Simulation summary

InGaZnO4 (amorphous, low density, 5.24 g/cm³), O atom (bonded to 2 In and 1 Ga; 2.98 Å from the defect) at interstitial H (charge +1; as a hydroxyl; nearest metals In at 2.6 Å, In at 2.7 Å, Ga at 3.0 Å, Ga at 3.1 Å and Zn at 3.1 Å)
functional: DFT (r2SCAN)
remark: not checked against measurements; a learned potential made the glass; without the cell's charged background, about 0.2 eV higher per unit of positive charge; with the core hole its sign may differ
O 1s binding energy shift in the initial-state approximation, relative to the O mean in the pristine film: 0.17 eV
initial-state contribution to the O 1s binding energy shift, referenced to the same atom with no defect present: -0.10 eV

amorphous oxide with a metal composition of In:Ga:Zn = 1:3:2, O atom (bonded to 1 In and 3 Zn; 3.70 Å from the defect) at interstitial H (charge +1; as a hydroxyl; nearest metals Zn at 2.5 Å, In at 2.7 Å, Zn at 2.8 Å, Ga at 3.0 Å and Zn at 3.0 Å)
functional: DFT (r2SCAN)
remark: not checked against measurements; a learned potential made the glass; without the cell's charged background, about 0.2 eV higher per unit of positive charge; with the core hole its sign may differ
O 1s binding energy shift in the initial-state approximation, relative to the O mean in the pristine film: 0.19 eV
initial-state contribution to the O 1s binding energy shift, referenced to the same atom with no defect present: 0.45 eV